Simulation summary

According to r2SCAN+rVV10, Sc4BCl6 (space group Pbam) has a magnetic moment of 0.00 Bohr magnetons per atom.

According to r2SCAN+rVV10, LaBiO2Se (space group I4mm) has a D_calc of 7.92 g/cm^3 and an E_coh of 5.31 eV atom⁻¹.

According to r2SCAN+D4, BiThO3(IO3) (space group P21/c) has a magnetic moment of 0.00 Bohr magnetons per atom.

According to a calculation of effective masses (r2SCAN on HSE06+D3's structure, without spin-orbit coupling), LuTeI (space group Pmmn) (remark: or more) has a highest hole effective mass in any crystal direction of 50 mₑ.